Crystal, System, Theory, Remark, Vertical level above valence band of Si0.75Ge0.25 (charge +2 to +1) [eV], Mass-weighted displacement ΔQ between the charge states (+2/+1) [amu^½ Å]
single germanium vacancy near the boundary between SiO2 and (110) Si0.75Ge0.25 pseudomorphically strained to silicon, "2.8 Å into the Si0.75Ge0.25 from interface 1, site bonded to 4 Si", HSE06, one site in one model; a metastable level; the defect moves or rebonds away from this site; a nearby site is lower; a lower state of another sort isn't counted; this method missed its lab check; includes rebonding, -0.12, 14.1